With r2SCAN+rVV10, we obtain for a single Zn atom adsorbed on Rh(100) (remark: the program warned about an electronic state) a distance to the nearest Rh atom (at its lowest site) of 2.52 Å, a height above the clean surface's outermost atom (at its lowest site) of 1.64 Å, a Bader charge (at its lowest site) of 0.33 e and a magnitude of its Hirshfeld spin moment (at its lowest site) of 0.00 μB.